DFT results

According to HSE06 hybrid DFT, manganese incorporated on the aluminum sublattice in α-aluminum(III) oxide (space group R3̄c) (charge 0, spin 2, about C1 symmetry, nucleus: O with 3 Al at 1.83 to 1.97 Å and 1 Mn at 2.07 Å, 2.07 Å from the atom with the most spin) has an isotropic hyperfine parameter a for ¹⁷O of -9.51 MHz, an anisotropic ¹⁷O hyperfine coupling constant b (A∥ = a + 2b) of -1.67 MHz, a ¹⁷O CQ of 2.51 MHz, an EFG asymmetry parameter η of 0.46, a spin density integrated over the atom's Voronoi cell of 0.046 electrons and a l = 0 projected spin population in the atom's PAW sphere of 0.004 electrons. At the PBEsol on HSE06 geometries level, Al on Zr's site next to Si on Hf's site in HfZrO4 (space group Pc) (polar orthorhombic phase, Hf and Zr in alternate (001) planes, charge 0, spin 1/2, about C1 symmetry, nucleus: O with 2 Hf at 2.00 to 2.21 Å and 1 Zr at 2.14 Å, 2.87 Å from the atom with the most spin) (remark: a lower, rearranged state exists) shows an isotropic hyperfine parameter a for ¹⁷O of -3.40 MHz, an anisotropic ¹⁷O hyperfine coupling constant b (A∥ = a + 2b) of -5.68 MHz, a ¹⁷O CQ of 1.41 MHz and a spin density integrated over the atom's Voronoi cell of 0.035 electrons.